We ran B3LYP-D4/C-PCM with no outer waters on the [Fe(H3SiO4)(OH)(H2O)4] species in an aqueous medium (octahedral, quintet, ligand bound by 1 O, protonated at O ×3; ligand, in any protonation state: silicate) and found that its highest harmonic wavenumber is 3835 cm-1.
When F migration by the interstitial mechanism in Nb4N3 (I4/mmm) (at rest F takes a site of N and pushes that atom out, in the fastest direction, nearly isotropic, under 1 bar each of HF and H2, as if the solution stayed dilute and no compound formed) is calculated with PBEsol + harmonic transition-state theory on rescaled r2SCAN geometries and vibrations (remark: not checked against measurements; the lowest interstitial has a host atom off its site, which may take a high barrier to reach), the log10 of the permeability in atoms/(m s) (100 °C) is -49.4, the log10 of the permeability in atoms/(m s) (400 °C) is -19.4 and the log10 of the permeability in atoms/(m s) (800 °C) is -5.3.
When a host O atom near the interface of SiO2 on Si(110) (0.6 Å into the amorphous SiO2 from interface 2, total charge +1, reaction: H in a bond of the channel → H on the interface's O) is calculated with r2SCAN + transition-state theory with a kT/h prefactor (remark: one path at one site in one model; may include a change elsewhere in the stack; not checked against measurements), the log10 of the zero-point-corrected forward rate per second (at 125 °C) is -3.3, the log10 of the zero-point-corrected forward rate per second (at 400 °C) is 3.6, the log10 of the zero-point-corrected reverse rate per second (at 125 °C) is 0.8 and the log10 of the zero-point-corrected reverse rate per second (at 400 °C) is 6.0.
When the aqueous scission of the aluminum–nitrogen bond in AlCl2(H2O)-NHAl(OH)2(H2O) (a molecular model for AlN) by HF in the presence of H3O⁺ (3 additional explicit water molecules, 1 M preassociated etchant, incoming ligand binds to the metal first) is calculated with PBE0-D3(BJ)/SMD//B3LYP-D4 (remark: this method missed its lab check; the metal has fewer neighbors than in many solids, so may react far more easily than its film; the metal may hold too few waters; ωB97M-V's barriers on metals are below measured ones; forms with a further bridge, which can be much lower, were left out), the Gibbs energy barrier at 25 °C (largest rise from the reactants or any minimum reached first) is 53.3 kJ/mol and the log10 of the Eyring rate per bond in s⁻¹ (25 °C, 1 mol/L of preassociated etchant) is 3.5.
When the band of the scissor of NH2 bonded to Si (one mode per cell) at the reacting site after the step N-H* + HfCl4 → N-HfCl3* + HCl on β-Si3N4(0001) with 6.0 NH2 and 6.0 NH per nm² (1.5 nm² cell) is calculated with GGA-PBEsol (remark: such values missed their lab check in r2SCAN+rVV10; the product may have lower forms), the harmonic wavenumber is 1475 cm-1.
We ran HSE06-D3(BJ) on r2SCAN+rVV10 geometries on a 5-layer stack of InSe in AbbA BccB CaaC BccB CaaC stacking (stacking listed bottom to top, anions in uppercase) (remark: not checked against measurements) and found that its electrostatic potential step (vacuum above minus below) is 1.4 mV and its out-of-plane 2D polarization (positive upward) is 0.012 pC/m.
When NF3/a-HfO2 (6.7 F nm⁻²) (undissociated, 0.84 molecules/nm²) is calculated with r2SCAN+rVV10 (remark: not checked against measurements; one small patch, and a learned potential made the glass; the surface is metastable, as it has a lower form; at best metastable, as a reacted form is lower in r2SCAN+rVV10), the adsorption energy (negative if bound) is -0.53 eV.
When BaZrO3 (perovskite, 8 f.u.) with Er-for-Zr substitution (×2) and O vacancy (×1) (most favourable arrangement found, vanishing stress tensor, Pmm2, pseudocubic setting a ≤ b ≤ c, single domain at 0 K, mechanically clamped) is calculated with r2SCAN+rVV10 with PBEsol's Born charges and ε∞ (remark: not checked against measurements; the cell is polar, so this may be a frozen ferroelectric's response), the permittivity between fields of ±1 MV/cm (along a) is 43.0, the polarization induced by 1 MV/cm (along a) is 3.72 μC/cm² and the energy density stored at 1 MV/cm (along a) is 1.85 J/cm³.
When CHOH* → CH* + OH* on the Si-terminated HfSi(210) surface (b < c < a) is calculated with r2SCAN+rVV10//rev-vdW-DF2 (remark: not checked against measurements), the reaction energy (each species adsorbed separately) is -1.40 eV.
When the reaction H(surface) + HF(g) → F(surface) + H2(g) on Ge(100)-(2×1), with one H on each dimer atom, after replacing 3.1 H per nm² by F (1.28 nm² cell) is calculated with r2SCAN+rVV10 (remark: this method missed its lab check on metals), the mean reaction energy (from zero up to this coverage) is -0.36 eV and the mean reaction energy (from 1.6 per nm² up to this coverage) is -0.34 eV.
When Th in place of Ir at a Σ5 symmetric tilt grain boundary in FCC Ir (boundary plane (310), tilt axis [001]) (0 K tensile test normal to the grain boundary with no lateral cell relaxation, one Th atom for every 0.23 nm² of boundary, 44-site bicrystal model measuring 3.9 Å in its narrowest direction with a boundary every 14 Å) is calculated with GGA-PBEsol (remark: not checked against measurements; usually a few % past an instability), the ideal tensile strength (the highest normal stress) is 26.4 GPa.
When a free-standing 5.08 nm thick (110) film of IrAl (Pm-3m) (24 atomic layers) is calculated with r²SCAN, the density of states at the Fermi level is 0.197 states/(eV atom).
When the metathesis reaction SiF2(CH2CH3)2 + Zn(C2H5)2 → SiF(CH2CH3)3 + Zn(C2H5)F in the gas phase is calculated with PW6B95-D3(BJ)//ωB97X-D3(BJ) (remark: not checked against measurements), the activation enthalpy at 298 K (from separated reactants, singlet path) is 98.3 kJ/mol.
We ran HSE06+rVV10 on r2SCAN+rVV10 geometries on Sr/1H-MoSe2 monolayer with one upper-face Se monovacancy (one Sr atom, no substrate) (remark: not checked against measurements; assumes that the spin changes freely) and found that its barrier to pass through the sheet from where it lands (from above) is 6.30 eV and its barrier to pass through the sheet from where it lands (from below) is 4.70 eV.
We ran CCSD(T)//ωB97X-D3(BJ) on the protolytic elimination of HCl from GeCl(NH2)3 + NH3 to form Ge(NH2)4 in the gas phase (remark: the same calculation in ωB97M-V missed its lab check on activation energies; its basis overbinds saddles with such heavy atoms, so the barrier is probably too low) and found that its transition-state enthalpy at 298 K (relative to the separated reactants, singlet path, step 1 of 2) is 21.7 kJ/mol.
We ran r2SCAN ΔSCF on HSE06 geometries on an O atom (bonded to 1 Ga at 1.81 Å, 1 Al at 1.83 Å and 1 Mg at 1.94 Å; bonded to the added Mg; 0.3 Å into the amorphous Al2O3 from the interface) at a Ga dangling bond (backed by two As and one O) with Mg in place of the Ga (charge +2; 0.2 Å into the amorphous Al2O3 from the interface) in a stack of Al2O3 on the Ga-terminated (001) face of GaAs (remark: atoms' shifts narrowly missed their lab check; one small model of the interface; includes a wider rearrangement of the stack; atoms move off their sites; the defect has rebonded away from its first site) and found that its core-level O 1s binding-energy shift (relative to the mean line inside the amorphous Al2O3 without the defect) is -0.75 eV.
We ran GGA-PBEsol on Al(111) with 25% of its top-layer atoms replaced by Mn (remark: the added element's arrangement is assumed) and found that its work function is 4.11 eV.
When the etch step (*CH2)2(*O)SiF + HF(g) + NH3(g) → (*CH2)2SiF2 + *OH + NH3(g) (HF breaking the Si-O back bond, with NH3 as the proton's relay; CH2 in place of two of the site's O neighbours) on α-cristobalite SiO2 cut along the (101) plane and hydroxylated to 4.9 Q³ Si–OH groups per nm² (1.63 nm² surface cell) is calculated with HSE06-D3(BJ)//r2SCAN+rVV10 (remark: r2SCAN+rVV10 missed its lab check on barriers), the activation barrier (from the adsorbed state) is 1.67 eV, the transition-state energy (relative to the separated reactants) is 0.18 eV and the reverse barrier (from the adsorbed products) is 0.62 eV.
When the second transition state in the aqueous cleavage of the Ge-Ge bond of GeH2(GeH3)-GeH3 (a cluster model of germanium) by OH⁻ (no further explicit waters, etchant at 1 mol/L, associative path; at this point: Ge-Ge breaks) is calculated with ωB97M-V/SMD//B3LYP-D4, the Ge-Ge Wiberg bond order (bond to the leaving group) is 0.49, the intrinsic atomic orbital charge on the central Ge is 0.55 e and the intrinsic atomic orbital charge on the leaving Ge is -0.14 e.
We ran r2SCAN on HSE06 geometries on Li on Zn's site next to N on O's site in wurtzite ZnO (P63mc) (charge -1, spin 1/2, about C3v symmetry, nucleus: Zn with 4 O at 1.97 to 2.00 Å, 2.99 Å from the atom with the most spin) and found that its quadrupole coupling eQVzz/h of ⁶⁷Zn is 5.66 MHz and its net spin on the atom (in its Voronoi cell) is 0.002 electrons.
We ran binary-encounter-Bethe (BEB) theory on G0W0 levels//ωB97X-D3(BJ) on gaseous CuH(dmap) (name: (1-dimethylamino-2-propoxo)hydridocopper) (remark: not checked against measurements) and found that its total electron-impact ionization cross section at 70 eV is 20.8 Å², its total electron-impact ionization cross section at 100 eV is 21.0 Å², its total electron-impact ionization cross section at 200 eV is 17.9 Å², its total electron-impact ionization cross section at 500 eV is 11.3 Å² and its total electron-impact ionization cross section at 1000 eV is 7.09 Å².
We ran transition-state theory with Eckart tunneling on PW6B95-D3(BJ)//ωB97X-D3(BJ) on the protolytic elimination of HI from Ta(OH)3I2 + H2O to form Ta(OH)4I in the gas phase (remark: the same calculation in ωB97M-V missed its lab check on rates; overstated, as the saddle lies below the reactants) and found that its log10 of the rate constant in cm³ molecule⁻¹ s⁻¹ (100 °C, high-pressure limit) is -12.7, its log10 of the rate constant in cm³ molecule⁻¹ s⁻¹ (200 °C, high-pressure limit) is -13.0, its log10 of the rate constant in cm³ molecule⁻¹ s⁻¹ (300 °C, high-pressure limit) is -13.2 and its log10 of the rate constant in cm³ molecule⁻¹ s⁻¹ (400 °C, high-pressure limit) is -13.3.
We ran transition-state theory with Eckart tunneling on PW6B95-D3(BJ)//ωB97X-D3(BJ) on the gas-phase oxygen transfer Ir(Me-amd)(CO)2 + N2O → IrO(Me-amd)(CO)2 + N2 (Me-amd: N,N'-dimethylacetamidinate) (remark: the same calculation in ωB97M-V missed its lab check on rates; spin-contaminated; a far lower saddle may exist) and found that its log10 of the rate constant in cm³ molecule⁻¹ s⁻¹ (100 °C, high-pressure limit) is -37.6, its log10 of the rate constant in cm³ molecule⁻¹ s⁻¹ (200 °C, high-pressure limit) is -32.5, its log10 of the rate constant in cm³ molecule⁻¹ s⁻¹ (300 °C, high-pressure limit) is -29.2 and its log10 of the rate constant in cm³ molecule⁻¹ s⁻¹ (400 °C, high-pressure limit) is -26.8.
We ran r2SCAN on r2SCAN+rVV10 geometries on a surface O atom (bonded to 2 Al, and to Sb of the adsorbate; accepting an H bond from O; 0.1 Å above the adsorbate-free surface's top heavy atom) beside the adsorbed product of the step O-H* + Sb(NMe2)3 → O-Sb(NMe2)2* + HNMe2 on hydroxylated α-Al2O3(0001), with 15.3 bridging OH per nm² (coverage 0.73 per nm²) (remark: the product may have lower forms; less sure, as electrons probably drifted into a level that the hole pulls down) and found that its Bader charge of O (with the core hole, counting its charge) is -0.87 e.